First-principles data

rev-vdW-DF2 gives the band of the antisymmetric C-H stretch of CH3 bonded to C (4 modes per cell) at the reacting site after the step O-H* + O-Hf(NEtMe)3* → (O)2Hf(NEtMe)2* + HNEtMe (earlier: Hf(NEtMe)4 binds at O-H and loses NEtMe as HNEtMe) on amorphous SiO2 surface carrying 4.1 × 10¹⁴ OH/cm² (cell area 1.5 nm²) (remark: one small patch, and a learned potential made the glass; the product may have lower forms) a mean length of the stretching bonds of 1.102 Å.

PBEsol gives the band of the Si-Cl stretch of Cl bonded to Si (2 modes per cell) at the reacting site after the step SiH2Cl2(g) → SiH2Cl* + Cl* (at the two atoms of one dimer (bare Si and bare Ge)) on (2×1) Si(001) with H termination everywhere else (cell area 2.4 nm²) (remark: the product may have lower forms) a mean length of the stretching bonds of 2.071 Å.